Computed values

compound; space group; system; theory; remark; formation energy per atom [eV atom⁻¹]; observed
rhombohedral TaWRu4In2; R-3m; (1+1) SL; r2SCAN; -; -0.16; -
orthorhombic Hf2ZrTaW4Si4; Aem2; (2+2) SL; HSE06; -; -0.41; -
tetragonal ordered LaYMgAl0.5Ga0.5; P4mm; (1+1) SL; PET-OMat-S (machine-learned potential); -; -0.30; -
orthorhombic Li2Au2Ni; Pmmn; (2+2) SL; LDA; doubtful: it includes the strain energy of another functional's geometry; -0.21; -
fergusonite YNbO4; C2/c; -; LDA; doubtful: it includes the strain energy of another functional's geometry; -3.60; -
tetragonal HfMn2As2; I4/mmm; -; PBEsol; -; -0.35; -
monoclinic IrGaSi; P2/c; (2+2) SL; PET-OMAD-S (machine-learned potential); -; -0.53; -
Zr2ZnN; Cmcm; -; r2SCAN; -; -1.15; -
orthorhombic Y3PSbAs; Pmmn; (2+2) SL; PBEsol; -; -1.46; -
rhombohedral AgInS2 (AIS); R3m; -; AM05; doubtful: it includes the strain energy of another functional's geometry; -0.35; -
tetragonal Ba4CuAuAs2; P4/mmm; (1+1) SL; AM05; doubtful: it includes the strain energy of another functional's geometry; -0.72; -
La4Au3Ga; Pmm2; -; r2SCAN; -; -0.82; -
monoclinic ordered Zn0.5Cd0.5SbP; Pm; (2+2) SL; LDA; -; 0.22; -
monoclinic ordered GaBiSe0.5S0.5; Cm; (1+1) SL; r2SCAN+D3(BJ); -; -0.41; -
tetragonal La2FeRuGe2; P-4m2; (1+1) SL; MACE-MPA-0 (machine-learned potential); -; -0.58; -
tetragonal BaSrCaMg; P4mm; (1+1) SL; HSE06; -; -0.02; -
2H-niobium disulphide; -; -; r2SCAN+D3(BJ); -; -1.28; NbS2 (phase not stated): formation enthalpy = -356 kJ/mol (298.15 K)
hexagonal ordered HfZrCSe0.5S0.5; P-6m2; (1+1) SL; PET-OMAD-S (machine-learned potential); -; -1.39; -
HfS2; P63/mmc; -; r2SCAN+D3(BJ); -; -1.65; -
tetragonal ordered InAs0.5P0.5; P4/mmm; (3+3) SL; PBEsol; -; -0.03; -
tetragonal HfTiGe; P4/mbm; (1+1) SL; MS2; doubtful: it includes the strain energy of another functional's geometry; -0.66; -
orthorhombic UCo2Ni2Sn; Imm2; (1+1) SL; PBEsol; -; -0.19; -
tetragonal La2SeSF2; P4mm; (1+1) SL; r2SCAN; -; -3.41; -
orthorhombic Au2AgIn; Pmmn; -; vdW-DF2; doubtful: it includes the strain energy of another functional's geometry; 0.14; -